Computed values

## cobalt disilicide in contact with Ga₂AsSb(110)
DFT-r2SCAN results
γ_int: 1.29 J/m²

## film of calcium oxide (100) on magnesium fluoride (100)
r2SCAN+rVV10 with HSE06 band edges results
valence band offset Ev(film) − Ev(substrate): 5.06 eV
conduction band offset Ec(film) − Ec(substrate): 0.74 eV

## XeIF₇(001) with a molybdenum phosphide (101̄0) overlayer
r2SCAN+rVV10 with HSE06 band edges results
remark: this method failed a lab check: a barrier's change between two metals on one substrate
n-type Schottky barrier: 0.64 eV
p-type Schottky barrier: 4.06 eV

## vertical bismuth oxyiodide/tungsten disulfide heterostructure of monolayers
r2SCAN+rVV10 results
interlayer binding energy per unit area: 14.20 meV/Å^2
vdW gap width: 3.614 Å
interface dipole: -0.049 eV

## ScIr₂ in contact with N-terminated diamond(111)
r2SCAN with HSE06 band edges results
remark: this method failed its lab check
n-type Schottky barrier: 0.72 eV
p-type Schottky barrier: 4.57 eV

## CuBS₂(110) with a ruthenium(101̄0) overlayer
r2SCAN+rVV10 with HSE06 band edges results
remark: this method failed a lab check: a barrier's change between two metals on one substrate
n-type Schottky barrier: 1.28 eV
p-type Schottky barrier: 1.46 eV

## Ti₂GaN(0001) covered by Ta₂Te₃(201̄)
r2SCAN+rVV10 results
work of separation per unit area: 1.89 J/m²
shortest film–substrate distance: 2.57 Å
contact potential difference: -0.04 eV

## manganese(II) fluoride (100) covered by tetragonal hafnium oxide (001)
r2SCAN+rVV10 results
work of separation per unit area: 1.55 J/m²
shortest film–substrate distance: 2.00 Å
interface dipole: 1.11 eV

## a-BeGeO₃ on a gallium nitride substrate
DFT-r2SCAN results
remark: a learned potential made the glass
gate dielectric density: 3.302 g/cc
electronic contribution to the insulator's dielectric constant: 2.609

## dicalcium nitride in contact with gallium nitride (0001)
r2SCAN with HSE06 band edges results
remark: this method failed its lab check
n-type Schottky barrier: 1.55 eV
p-type Schottky barrier: 1.61 eV

## molybdenum(110) contact to single-layer germanium selenide
r2SCAN+rVV10 results
remark: the sheet didn't stay whole
work of adhesion W_adh for rigid separation: 4.325 J/m²
height of the monolayer above the substrate surface: 2.17 Å
contact work function: 4.668 eV
vacuum level (VL) shift due to the added sheet: 0.318 eV

## P63/mmc Zn(0001) on P63/mmc ZrNi3(0001)
r2SCAN+rVV10 results
work of separation per unit area: 3.06 J/m²
shortest film–substrate distance: 2.47 Å
contact potential difference: -0.51 eV

## film of InGaN₂(010) [wurtzite (10-10)] on RbTmO₂(101̄4)
r2SCAN+rVV10 with HSE06 band edges results
remark: 4f levels left out
valence band offset Ev(film) − Ev(substrate): 1.42 eV
conduction band offset Ec(film) − Ec(substrate): -2.11 eV

## amorphous Ta1O1.82N0.45 on InP
r2SCAN with hybrid band edges results
remark: a learned potential made the glass; this method failed its lab check
CBO (insulator relative to the semiconductor): 1.53 eV
VBO (barrier for holes): 1.316 eV

## aluminum carbide (0001) covered by thorium(IV) nitride (0001)
r2SCAN+rVV10 results
work of separation per unit area: 0.86 J/m²
shortest film–substrate distance: 2.03 Å
interface dipole: -0.04 eV

## gallium nitride/In₀.₁₈₇₅Al₀.₅Ga₀.₃₁₂₅N interface on GaN(0001)
HSE06+SOC results
remark: this method failed a lab check: barrier for holes
valence band offset Ev(first layer) − Ev(second layer): 0.126 eV